When the etch step NF3(g) → F (on 1 Ti) + NF2 (on 1 Ti), where the NF2 is held only through its F, with no bond from its N to the surface (NF3 breaking its N-F bond) on clean tetragonal SrTiO3(001) with TiO2 as the outermost layer (A = 1.21 nm² per surface cell) is calculated with r2SCAN+rVV10 (remark: not checked against measurements), the reactant adsorption energy before reaction (negative means binding) is -0.47 eV. We ran ωB97M-V//r2SCAN+rVV10 on the reaction H(g) + Cl* → HCl(g) (abstraction by a radical) at a surface C atom at a step's edge on H-covered 4H-SiC(0001) with bilayer steps, apart from the reacting sites (C-H at a neighbouring site, 2.62 nm² periodic surface cell) (remark: not checked against measurements) and found that its reactant adsorption energy (negative if bound) is 0.06 eV, its overall reaction energy, from separated reactants to separated products is -1.24 eV, its E_rxn with the gaseous product still adsorbed, relative to the separated reactants is -1.43 eV and its energy of desorption of the gaseous product is 0.19 eV. When the etch step (*O)3Si(CH3) + H2O(g) → (*O)3Si(OH) + CH4(g) (H2O replacing CH3) on single-silanol-terminated (101) surface of α-cristobalite SiO2 with a hydroxyl density of 4.9 nm⁻² (1.63 nm² slab model) is calculated with RPBE//r2SCAN+rVV10 (remark: not checked against measurements), the E_ads of the reactant (negative if bound) is -0.38 eV, the energy of the separated products relative to the separated reactants is -1.06 eV, the energy of reaction from infinitely separated reactants to surface-bound products prior to desorption is -0.97 eV and the desorption energy E_des of the volatile product is -0.09 eV. When the ligand transfer F* + Ga(NMe2)3 → NMe2* + GaF(NMe2)2, which hands NMe2 to a top Zr atom (originally bonded to 5 F and 3 O) on fluorinated (-111)-oriented slab of monoclinic ZrO2 with 18.0 × 10¹⁴ fluorine atoms per cm² (A = 1.33 nm² per surface cell) is calculated with rev-vdW-DF2//r2SCAN+rVV10 (remark: not checked against measurements; the starting site has a lower form; the surface is metastable, as it has a lower form), the reactant adsorption energy before reaction (negative means binding) is -0.89 eV, the net reaction energy including product desorption, relative to the separated reactants is 0.31 eV, the energy change from the separated reactants to the products as adsorbed, desorption not included is -1.01 eV, the ΔE_des of the gaseous product is 1.32 eV and the overall reaction energy for the lowest-energy surface structure found, separated reactants to separated products is 0.18 eV. We ran RPBE//r2SCAN+rVV10 on the reaction H2O(g) → OH* + H* (dissociative adsorption) at the two atoms of one dimer (bare Si and bare Si) on otherwise hydrogen-terminated Si(001) 2x1 surface (lateral cell area of 2.36 nm²) (remark: not checked against measurements) and found that its reactant adsorption energy (negative if bound) is -0.35 eV and its energy change on going from the separated reactants to the product is -2.22 eV. We ran rev-vdW-DF2//r2SCAN+rVV10 on the reaction SiH2Cl2(g) → SiHCl2* + H* (dissociative adsorption; SiHCl2 goes to the P atom and H to the Si atom) at the two atoms of one dimer (bare Si and bare P) on bare Si(001)-2×1 surface (lateral cell area of 2.36 nm²) (remark: not checked against measurements) and found that its reactant adsorption energy (negative if bound) is -0.47 eV and its energy change on going from the separated reactants to the product is -1.47 eV. We ran ωB97M-V//r2SCAN+rVV10 on the reaction SiMe3(NMe2) → SiMe3* + NMe2* (dissociative adsorption) on bare β-Ga2O3(010) (1.37 nm² cell) (remark: not checked against measurements) and found that its reactant adsorption energy (negative if bound) is -2.11 eV and its energy change on going from the separated reactants to the product is -3.60 eV. When the reaction O-H* + SnCl4 → O-SnCl3* + HCl (first ligand exchange) on hydroxylated rutile SnO2(110), with 4.7 terminal OH and 4.7 bridging OH per nm² (1.29 nm² cell) is calculated with r2SCAN+rVV10 (remark: not checked against measurements; sensitive to the slab's thickness), the reactant adsorption energy (negative if bound) is -1.06 eV, the overall reaction energy, from separated reactants to separated products is 0.15 eV, the E_rxn at the most stable site found (separated products vs. separated reactants) is -0.06 eV, the E_rxn with the gaseous product still adsorbed, relative to the separated reactants is -0.34 eV and the energy of desorption of the gaseous product is 0.49 eV. We ran r2SCAN+rVV10 on the reaction SiH4(g) → SiH3* + H* (dissociative adsorption) at the two atoms of one dimer (bare Si and bare Si) on clean 2×1 surface of pseudomorphic Si0.25Ge0.75(001) with the Si in-plane lattice parameter (in-plane strain −3.0%) (lateral cell area of 2.36 nm²) (remark: not checked against measurements; one random arrangement of the alloy) and found that its reactant adsorption energy (negative if bound) is -0.36 eV and its energy change on going from the separated reactants to the product is -2.19 eV. When the etch step (*N)2(*NH)GeF + HCl(g) → (*N)2GeClF···*NH2 (HCl adding across the Ge-N back bond (to *NH); Ge in place of the reacting Si atom) on β-Si3N4(0001) with a mixed termination of 6.0 NH2 nm⁻² and 6.0 NH nm⁻² (1.50 nm² slab model) is calculated with rev-vdW-DF2//r2SCAN+rVV10 (remark: not checked against measurements; a proton is already shared or passed in the adsorbed state), the E_ads of the reactant (negative if bound) is -0.95 eV. We ran HSE06-D3(BJ)//r2SCAN+rVV10 on the reaction AsH2C(CH3)3(g) → AsHC(CH3)3* + H* (dissociative adsorption) at neighbouring atoms of two dimers in one row (bare Ge and bare Ge) on bare Ge(001)-2×1 surface (lateral cell area of 2.56 nm²) (remark: not checked against measurements) and found that its reactant adsorption energy (negative if bound) is -1.49 eV and its energy change on going from the separated reactants to the product is -1.72 eV. We ran HSE06-D3(BJ)//r2SCAN+rVV10 on the etch step F2(g) → F (on a further Ge) + F (on a further Si), with the surface's Ge-Si parted (the first reaction of F2 near the Si-Ge back bond of (*Ge)SiF3; once the site has reacted with 2 F2) on Si0.5Ge0.5(100)-(2×1), with one F on each dimer atom (at a site where one Ge atom starts bonded to Si at 2.36, Ge at 2.43, Ge at 2.44, Ge at 2.45 Å, 1.22 nm² cell) (remark: not checked against measurements; one random arrangement of the alloy) and found that its reactant adsorption energy before reaction (negative means binding) is -0.04 eV and its energy change from the separated reactants to the product is -7.36 eV. We ran r2SCAN+rVV10 on the ligand transfer Cl* + HCOOH → HCOO* + HCl, which hands HCOO to a top Zn atom (originally bonded to 4 Cl) on (100) face of ZnCl2 in the δ phase (A = 1.82 nm² per surface cell) (remark: not checked against measurements) and found that its reactant adsorption energy before reaction (negative means binding) is -0.50 eV, its net reaction energy including product desorption, relative to the separated reactants is 0.20 eV, its energy change from the separated reactants to the products as adsorbed, desorption not included is -0.06 eV and its ΔE_des of the gaseous product is 0.26 eV. When the ligand transfer O* + SiF4 → O-SiF3* + F*, which hands F to a top Mo atom (originally bonded to 6 O) on pristine α-MoO3(010) (A = 1.29 nm² per surface cell) is calculated with HSE06-D3(BJ)//r2SCAN+rVV10 (remark: not checked against measurements; the slab may be too thin), the reactant adsorption energy before reaction (negative means binding) is -0.25 eV and the energy change from the separated reactants to the product is 0.75 eV. When the reaction MoO2Cl2 → MoOCl2* + O* (dissociative adsorption) on unpassivated Ir(111) surface (lateral cell area of 1.02 nm²) is calculated with rev-vdW-DF2//r2SCAN+rVV10 (remark: not checked against measurements), the reactant adsorption energy (negative if bound) is -1.01 eV, the energy change on going from the separated reactants to the product is -1.03 eV and the reaction energy ΔE, separated reactants → product, at the most favorable site found is -1.09 eV. We ran r2SCAN+rVV10 on the reaction NH3(g) → NH2* + H* (dissociative adsorption; NH2 goes to the Ga atom and H to the N atom) at two bonded surface atoms (bare Ga and bare N) on +3.0% biaxially strained clean GaN(10-10) (lateral cell area of 1.40 nm²) (remark: not checked against measurements) and found that its reactant adsorption energy (negative if bound) is -1.57 eV and its energy change on going from the separated reactants to the product is -1.94 eV. We ran RPBE//r2SCAN+rVV10 on the reaction NH3(g) → NH2* + H* (dissociative adsorption; NH2 goes to the Al atom and H to the N atom) at two top atoms that surface each other across a trough (bare Al and bare N) on clean AlN(10-10) (1.23 nm² cell) (remark: not checked against measurements) and found that its reactant adsorption energy (negative if bound) is -1.37 eV and its energy change on going from the separated reactants to the product is -1.51 eV. When the ligand transfer F* + Al(CH3)3 → CH3* + AlF(CH3)2, which hands CH3 to a top Al atom (originally bonded to 5 F) on fivefold-coordinated site on the α-AlF3 (01-12) surface (A = 1.92 nm² per surface cell) is calculated with rev-vdW-DF2//r2SCAN+rVV10 (remark: not checked against measurements), the reactant adsorption energy before reaction (negative means binding) is -1.63 eV and the net reaction energy including product desorption, relative to the separated reactants is 0.62 eV. When the ligand transfer O* + NbF5 → O-NbF4* + F*, which hands F to a top Ti atom (originally bonded to 5 O) on bare anatase TiO2(101) (A = 1.55 nm² per surface cell) is calculated with RPBE//r2SCAN+rVV10 (remark: not checked against measurements), the reactant adsorption energy before reaction (negative means binding) is -0.60 eV, the energy change from the separated reactants to the product is -0.35 eV and the ΔE_rxn (separated reactants → product, most favourable site found) is -0.18 eV. When the ligand transfer O* + SF4 → O-SF3* + F*, which hands F to a top Al atom (originally bonded to 3 O) on bare amorphous Al2O3 surface (A = 1.11 nm² per surface cell) is calculated with rev-vdW-DF2//r2SCAN+rVV10 (remark: not checked against measurements; a ligand has nearly transferred in the adsorbed state; one patch of a glass that a learned potential made), the reactant adsorption energy before reaction (negative means binding) is -1.09 eV. We ran rev-vdW-DF2//r2SCAN+rVV10 on the reaction Ga(CH3)3(g) → Ga(CH3)2* + CH3* (dissociative adsorption; Ga(CH3)2 goes to the P atom and CH3 to the Ga atom) at two bonded surface atoms (bare Ga and bare P) on pristine (110) facet of GaP (lateral cell size 1.25 nm²) (remark: not checked against measurements) and found that its E_ads before reaction (negative = bound) is -0.94 eV and its relative energy of the product (non-interacting reactants taken as zero) is -1.33 eV.